The (Nᵢ + Nᵢ) complex in Si (C2h center carrying a charge of 0) was studied in PBEsol at r2SCAN's lattice, where its average distance between the other of the two defect N atoms and its 3 neighbouring Si atoms in a supercell of 64 lattice sites sampled at a single k-point equals 1.747 Å and its mean separation of one of the defect's two nitrogen atoms from 3 neighbouring silicon atoms in a cell of 64 lattice sites sampled at one k-point equals 1.747 Å.